Computed values

We ran HSE06+SOC on orthorhombic In3GeO6 [#36] and found that its undoped carriers of each sign (300 K) is 1.3e+21 per cm³, its undoped carriers of each sign (600 K) is 1.3e+21 per cm³ and its undoped carriers of each sign (900 K) is 1.3e+21 per cm³.
When orthorhombic FeIn2SbO7 [#74] is calculated with r2SCAN+U (remark: without LO-TO splitting), the highest zone-center phonon frequency is 866 cm-1.
When p-type conduction in monoclinic ZnBe2Se3 [#9] is calculated with HSE06+SOC, the Seebeck coefficient at 900 K (doping 1e+18 per cm³) is 662 μV/K, the Seebeck coefficient at 900 K (doping 1e+19 per cm³) is 464 μV/K, the Seebeck coefficient at 900 K (doping 1e+20 per cm³) is 273 μV/K and the Seebeck coefficient at 900 K (doping 1e+21 per cm³) is 119 μV/K.
When cubic CoSe2 is calculated with r2SCAN (remark: may be too low, without LO-TO splitting), the highest phonon frequency is 247 cm-1.